{"compound": "Nb5Te4", "space_group": "I4/m, No. 87", "system": "(110)-oriented surface", "method": "GGA-PBEsol", "work function [eV]": 3.84}